Computed values

cubic gallium monoarsenide, C in an interstitial position, 0 charge state, slightly distorted from C2v to Cs; HSE06 at r²SCAN's lattice (remark: the ground state's spin is unsure); bond length r(C–As) at the defect centre (64-site cell, one-point Brillouin-zone sampling) 1.835 Å